Q: What does DFT-r2SCAN give for an O atom (bonded to 1 In and 2 Ga at 1.81 to 2.10 Å) in a-InGaO (In:Ga = 3:1) (melt-quench model no. 2, without defects) (remark: such values missed their lab check; a learned potential made the glass)?
A: The quadrupole coupling C_Q of ¹⁷O is 4.77 MHz and the field-gradient asymmetry η is 0.20.

Q: What does r²SCAN+rVV10 give for a C atom (bonded to 3 H and C) of intact adsorbed EtCOOH on dried a-SiO2 slab with a free OH coverage of 1.4 nm⁻² and strained Si exposed at the surface (at a coverage of 0.69/nm²) (remark: one small patch, and a learned potential made the glass; the surface is metastable, as it has a lower form; at best metastable, as a reacted form is lower)?
A: The bond length C-H is 1.09 Å, the bond length C-C is 1.54 Å and the height above the adsorbate-free surface's top heavy atom is 0.5 Å.

Q: What does HSE06 + Boltzmann transport with a constant mean free path give for marcasite-type NiAs2 (crystal structure from r2SCAN, cell edges c, a, b in order of increasing length) (remark: the same calculation in r2SCAN missed its lab check; the mean Hall coefficient's sign depends on the scattering that is assumed)?
A: The ordinary weak-field Hall coefficient at 295 K (negative if electron-like) (field along a) is -0.964 ×10⁻¹⁰ m³/C, the ordinary weak-field Hall coefficient at 295 K (negative if electron-like) (field along b) is -0.887 ×10⁻¹⁰ m³/C, the ordinary weak-field Hall coefficient at 295 K (negative if electron-like) (field along c) is -7.55 ×10⁻¹⁰ m³/C and the ordinary weak-field Hall coefficient at 295 K (negative if electron-like) (averaged over directions) is -3.13 ×10⁻¹⁰ m³/C.

Q: What does r²SCAN+rVV10 give for an O atom (in ClMoO2; bonded to Mo, and to Al of the surface) of the adsorbed product of the step MoO2Cl2 → MoO2Cl* + Cl* on bare AlN(10-10) (coverage 1.08 per nm²) (remark: the product may have lower forms)?
A: The bond length O-Mo is 1.83 Å, the bond length O-Al (to the surface) is 1.76 Å and the height above the adsorbate-free surface's top heavy atom is 1.7 Å.

Q: What does detailed balance with unit sticking on RPBE//rev-vdW-DF2 give for MoOI3 adsorbed on Mo(321) (remark: the same calculation in rev-vdW-DF2 missed its lab check on binding energies; a pose with a barely broken bond is lower; some starts fell apart, so it may be short-lived)?
A: The log10 of the desorption rate constant in s⁻¹ (200 °C) is -35.6, the log10 of the desorption rate constant in s⁻¹ (300 °C) is -26.1 and the log10 of the desorption rate constant in s⁻¹ (400 °C) is -19.4.

Q: What does PW6B95-D3(BJ)//ωB97X-D3(BJ) (ωB97X-V for some structures) give for an intermediate in the gas-phase exchange of ligands between WOCl4 and AlH(CH3)2 to give WH(O)Cl3 and Al(CH3)2Cl (on the singlet surface, new bonds made with the old ones still present) (remark: not checked against measurements)?
A: The enthalpy at 298 K relative to the separated reactants is -103.9 kJ/mol.

Task: estimate the DD-r²SCAN result for Al substituting for Zr complexed with an interstitial H atom in baddeleyite (ZrO2) (minimum-energy configuration at every charge state) (remark: not checked against measurements).
Answer: relaxation volume (charge -2, Fermi level at the valence band top) 2.0 Å³, relaxation volume (charge -2, Fermi level at the conduction band bottom) 1.4 Å³, slope of the formation energy with tensile biaxial strain in the (001) plane (charge -2, Fermi level at the valence band top) 69 meV/% and slope of the formation energy with tensile strain under uniaxial stress along [100] (charge -2, Fermi level at the valence band top) -106 meV/%

Q: What does DFT-r2SCAN give for Ti at the coincidence interface of Mo(110) with Ta-terminated WC-type TaN(0001) (most stable site, one solute atom per 1.05 nm², matched at 15:14 surface cells, rotated by 0.4°, TaN strained by 1.4% and -0.7%) (remark: an idealized interface, with no sites tried inside the TaN)?
A: The shortest Ti-Mo distance from the solute is 2.67 Å, the Bader charge of the Ti solute is 1.21 e, the Hirshfeld magnetic moment of the Ti solute is 0.00 μB and the Voronoi volume of the Ti solute is 15.8 Å³.

Task: estimate the rev-vdW-DF2 result for NO on Mo/N-terminated β-Mo2N(001) (remark: this method missed its lab check on binding energies).
Answer: harmonic free energy of adsorption at 10 Pa (200 °C) -2.48 eV, harmonic free energy of adsorption at 10 Pa (300 °C) -2.22 eV and harmonic free energy of adsorption at 10 Pa (400 °C) -1.96 eV

Q: What does ωB97M-V with measured sublimation enthalpies give for the reaction Ru(cod)(CO)3(g) + 2 H2(g) → Ru(s) + 4 C2H4(g) + 3 CO(g) (cod: 1,5-cyclooctadiene) (remark: this method missed its lab check)?
A: The reaction enthalpy at 298 K is 2.12 eV.

Task: estimate the r²SCAN+rVV10 result for the reaction Si-O + H2O → Si-OH + H-O of one molecule with one Si-O bond in organosilicate glass (SiCOH) with CH3/Si = 2/3 (Si27C18O45H54 model) (one 1.61 Å bond taken as typical, in a 145° Si–O–Si linkage with 4 O on the attacked Si and 2 Si on the leaving-group O, once the product has formed) (remark: the glass is a bond-switching model).
Answer: distance from the attacked Si to the leaving O 3.33 Å, distance from the attacked Si to the molecule's O 1.61 Å, distance from the molecule's O to the transferred H 2.82 Å and distance from the leaving O to the transferred H 0.97 Å

Q: What does PBE0-D3(BJ)/SMD//B3LYP-D4 with no outer waters give for the aqueous equilibrium [Fe(H2O)6]³⁺ + H2P2O7²⁻ ⇌ [Fe(H2P2O7)(H2O)4]⁺ + 2 H2O (ligand, in any protonation state: pyrophosphate) (remark: the same calculation in ωB97M-V/SMD missed its lab check; the method's mean absolute error on like measurements is 8.8 log units)?
A: The log10 of the binding constant at 25 °C is 24.7.

Q: What does CCSD(T)//ωB97X-D3(BJ) give for the gas-phase dissociative electron attachment e⁻ + HfEt(NMe2) → HfEt⁻ + NMe2 (remark: not checked against measurements; the spin-orbit correction may lower a closed shell slightly too much)?
A: The thermochemical threshold energy at 0 K is 4.02 eV.

Task: estimate the DFT-PBEsol result for Er-doped rocksalt GaN with 33.3% of the cation sites substituted (cell and ions relaxed to zero stress, single Ga32Er16N48 SQS cell) (remark: the same calculation in HSE06 missed its lab check; 4f levels left out).
Answer: calculated band gap (counting any defect levels) 1.41 eV

Task: estimate the rev-vdW-DF2 result for an ordered monolayer of the carboxylic acid C13H26O2 (R-COOH → RCOO* + ½ H2, R = dodecyl) on bare Co(0001) (4.76 molecules per nm², 1 per cell) (remark: this kind of calculation missed its lab check; such tilts were far too large).
Answer: tilt of the tails from the surface normal 34 degrees

Task: estimate the transition-state theory on optB88-vdW//r²SCAN+rVV10 (no better than guessing on published processes) result for the initial uptake of dicarbonyl(methylcyclopentadienyl)(nitrosyl)molybdenum with no inhibitor on bare Pt(111) surface relative to amorphous SiO2 with 4.1 OH nm⁻² (10 Pa precursor partial pressure) (remark: r2SCAN+rVV10 missed its lab check on sticking probabilities; first steps on ideal surfaces, not a film's selectivity; one patch of a glass that a learned potential made; the limits are for a further step that takes 1 s or no time; the slab has a lower form; this approach missed its lab check on selectivity; uptake on Pt(111) may be too high).
Answer: lower limit of log10 of the uptake rate on Pt(111) over that on SiO2 (150 °C) 0.0 and upper limit of log10 of the uptake rate on Pt(111) over that on SiO2 (150 °C) 11.1

Task: estimate the RPBE//rev-vdW-DF2 result for CHC(ads) → C2(ads) + H(ads) on the Pt(111) surface (remark: not checked against measurements).
Answer: reaction energy (each species adsorbed separately) 0.92 eV

Task: estimate the DFT-PBEsol result for O interstitial in a Pt(111)/monoclinic HfO2(010)/Pt(111) stack (1.9 Å from the outermost atomic plane of the electrode at interface 2, 9.4×10¹³ cm⁻²) (remark: one site in one model; not checked against measurements).
Answer: formation energy at the electrode's Fermi level (against O2 molecules) -2.73 eV

Task: estimate the RPBE//rev-vdW-DF2 result for the reaction CH2C* → CHC* + H* on Ir(211) (remark: not checked against measurements).
Answer: reaction energy (each species adsorbed separately) -0.38 eV

Task: estimate the rev-vdW-DF2//r²SCAN+rVV10 result for NH3 on GaN(10-10) capped by one F per surface Ga and one H per surface N (molecularly adsorbed at 1.01 per nm²) (remark: not checked against measurements).
Answer: adsorption energy (negative if bound) -0.65 eV

Task: estimate the RPBE-D3//r²SCAN+rVV10 result for CHF3 on clean Ge(100)-p(2×2) with buckled dimers (molecularly adsorbed at 0.78 per nm²) (remark: the same calculation in r2SCAN+rVV10 missed its lab check).
Answer: adsorption energy (negative if bound) -0.15 eV

Q: What does HSE06 on r²SCAN+rVV10 geometries give for wurtzite Al0.67Sc0.33N:Si with 6.25% cation-site substitution and 2.08% of cation sites vacant for charge compensation (unstressed, one Al28Sc16Si3N48 SQS, uniform polarity inversion across the flat-layer hexagonal state)?
A: The calculated band gap (at the transition state) is 2.72 eV.

Task: estimate the HSE06 + Boltzmann transport with a constant mean free path result for La3Ni4Si4 [Immm] (relaxed using the r2SCAN functional, a the shortest axis and c the longest) (remark: the same calculation in r2SCAN missed its lab check).
Answer: apparent carrier density from the size of the mean Hall coefficient at 295 K 2.62 ×10²² cm⁻³ and Hall mobility at 295 K per nm of mean free path 1.44 cm²/(V s)

Q: What does dielectric-dependent range-separated hybrid r²SCAN give for CN substituting for Se in freestanding monolayer 2H-MoSe2 (remark: such values missed their lab check)?
A: The transition level above valence band (+1/0) is 1.09 eV, the transition level below conduction band (+1/0) is 1.34 eV, the transition level relative to the vacuum level (+1/0) is -4.89 eV, the transition level above valence band (0/-1) is 1.86 eV, the transition level below conduction band (0/-1) is 0.58 eV and the transition level relative to the vacuum level (0/-1) is -4.13 eV.